Calculated properties

When MnP-type PtSi (uniaxial strain ∥ [001]: +2%, transverse dimensions constant) is calculated with MACE-MPA-0 (machine-learned potential), the min. optical phonon freq. at Γ (imag. as negative) is 19.56 cm⁻¹.
We ran PBEsol on tetragonal GeMn2PrSi in I4mm and found that its min. optical phonon freq. at Γ (imag. as negative) is 131.2 cm⁻¹.
When monoclinic GeSe6Sn2 in C2/m is calculated with rVV10, the min. optical phonon freq. at Γ (imag. as negative) is 32.01 cm⁻¹.
We ran HSE06 on cubic CoCuGaZn in F-43m and found that its min. optical phonon freq. at Γ (imag. as negative) is 156.8 cm⁻¹.
When Sc3GaO in Pmmm is calculated with PBEsol, the min. optical phonon freq. at Γ (imag. as negative) is 107.1 cm⁻¹, the e-ph coupling constant is 0.309 and the mean free path of electrons at 300 K is 5.895 nm.
When B2 InRh (-0.8% (110) biaxial strain) is calculated with PET-OMat-S (machine-learned potential), the min. optical phonon freq. at Γ (imag. as negative) is 159.7 cm⁻¹.
When orthorhombic AlAs2In3P2 in Amm2 (uniaxial strain ε = +1.5% along [001]) is calculated with PET-OMAD-S (machine-learned potential), the min. optical phonon freq. at Γ (imag. as negative) is 43.41 cm⁻¹.
When trigonal CdHg2Te6Zn3 in P3m1 is calculated with r2SCAN, the min. optical phonon freq. at Γ (imag. as negative) is 16.61 cm⁻¹, the average κL at 300 K is 1.355 W/m·K, the phonon thermal conductivity κph in the plane normal to c at 300 K is 1.685 W/m·K and the average κL at 300 K (isotopically pure) is 1.378 W/m·K.
We ran PET-OMat-S (machine-learned potential) on tetragonal Al3NbRh2 in P4/mmm (+2% (001) biaxial strain) and found that its min. optical phonon freq. at Γ (imag. as negative) is 102.8 cm⁻¹.
We ran r2SCAN on AgAu5Cd2 in I4/mmm (on the lattice of AgAu5In2) and found that its min. optical phonon freq. at Γ (imag. as negative) is 27.08 cm⁻¹.
When monoclinic AsIn4N2P in Pm is calculated with PET-OMAD-S (machine-learned potential), the min. optical phonon freq. at Γ (imag. as negative) is 41.25 cm⁻¹.
When monoclinic AgO8Se2Tl in C2/m is calculated with PBEsol, the min. optical phonon freq. at Γ (imag. as negative) is 40.96 cm⁻¹.
When monoclinic CoPt3 in C2/m (+2.4% (001) biaxial strain) is calculated with r2SCAN, the min. optical phonon freq. at Γ (imag. as negative) is 80.10 cm⁻¹.
When rhombohedral Al5As5Ga2P2 in R3m is calculated with PBEsol, the min. optical phonon freq. at Γ (imag. as negative) is 39.96 cm⁻¹, the average κL at 300 K is 46.34 W/m·K, the phonon thermal conductivity κph in the plane normal to c at 300 K is 49.85 W/m·K, the κph ∥ c at 300 K is 39.32 W/m·K and the average κL at 300 K (isotopically pure) is 46.84 W/m·K.
When triclinic K4NiS8Sb2 in P-1 (same cell size and shape as K4NiP2S8) is calculated with HSE06, the min. optical phonon freq. at Γ (imag. as negative) is 43.03 cm⁻¹.
We ran r2SCAN on Cd3BeSeTe3 in R3m and found that its min. optical phonon freq. at Γ (imag. as negative) is 23.39 cm⁻¹.
We ran PET-OMat-S (machine-learned potential) on orthorhombic P2SeSn2Te in Imm2 and found that its min. optical phonon freq. at Γ (imag. as negative) is 24.99 cm⁻¹.
We ran SevenNet-l3i5 (machine-learned potential) on Sn4GeSi3 in R3m (+6.75% shear strain between [1-100] and [0001]) and found that its min. optical phonon freq. at Γ (imag. as negative) is 26.24 cm⁻¹.
When BaPt3Ga4 in P4/mmm is calculated with PBEsol, the min. optical phonon freq. at Γ (imag. as negative) is 52.36 cm⁻¹, the ρab (phonon-limited, 300 K) is 19.99 μΩ-cm, the phonon-induced electrical resistivity in the c direction at 300 K is 48.93 μΩ-cm, the e-ph coupling constant is 0.591 and the mean free path of electrons at 300 K is 5.282 nm.
We ran LDA on monoclinic AsS3Zn in C2/m (+1.5% (001) biaxial strain) and found that its min. optical phonon freq. at Γ (imag. as negative) is 25.71 cm⁻¹.
We ran r2SCAN on tetragonal SrHfO3 in I4/mcm (+3% biaxial strain in the (100) plane) and found that its min. optical phonon freq. at Γ (imag. as negative) is -58.87 cm⁻¹, its average high-frequency dielectric constant is 4.087 and its static refractive index n(0) averaged over directions is 2.022.
We ran PBEsol on orthorhombic IrTi5 in Cmmm and found that its min. optical phonon freq. at Γ (imag. as negative) is 99.42 cm⁻¹.
When cubic GePt2Si in Fm-3m is calculated with PBEsol, the min. optical phonon freq. at Γ (imag. as negative) is 79.62 cm⁻¹.
When monoclinic CaMnO8S2 in C2/m (same cell size and shape as CaCoS2O8) is calculated with PBEsol, the min. optical phonon freq. at Γ (imag. as negative) is -66.31 cm⁻¹.
When trigonal Cr2S3Se in P3m1 (at p = 4 GPa) is calculated with r2SCAN+D3(BJ), the min. optical phonon freq. at Γ (imag. as negative) is 40.37 cm⁻¹.
When D022 VPd3 in I4/mmm (+2% biaxial strain in the (001) plane, other dimensions held) is calculated with r2SCAN, the min. optical phonon freq. at Γ (imag. as negative) is 131.6 cm⁻¹.
We ran PET-OMat-S (machine-learned potential) on Ti4Pt in R-3m (on the lattice of V4Pt) and found that its min. optical phonon freq. at Γ (imag. as negative) is 182.8 cm⁻¹.
We ran r2SCAN on tetragonal AlAs2B in P-4m2 (-0.5% (001) biaxial strain) and found that its min. optical phonon freq. at Γ (imag. as negative) is 132.1 cm⁻¹, its average κL at 300 K is 89.22 W/m·K, its phonon thermal conductivity κph in the plane normal to c at 300 K is 93.70 W/m·K, its κph ∥ c at 300 K is 80.28 W/m·K and its average κL at 300 K (isotopically pure) is 90.44 W/m·K.
We ran PBEsol on tetragonal CdMg2Te4Zn in I-4 and found that its min. optical phonon freq. at Γ (imag. as negative) is 44.58 cm⁻¹, its average high-frequency dielectric constant is 7.012, its static refractive index n(0) averaged over directions is 2.648 and its birefringence (ne − no) is 0.014.
When In4Al2PSb5 in P3m1 is calculated with PBEsol, the min. optical phonon freq. at Γ (imag. as negative) is 23.44 cm⁻¹.
We ran rVV10 on rhombohedral BiSe3Tl in R3m (same cell size and shape as BiInSe3) and found that its min. optical phonon freq. at Γ (imag. as negative) is 33.39 cm⁻¹.
We ran HSE06 on La2Ni2GeAs in P-6m2 and found that its min. optical phonon freq. at Γ (imag. as negative) is 78.41 cm⁻¹.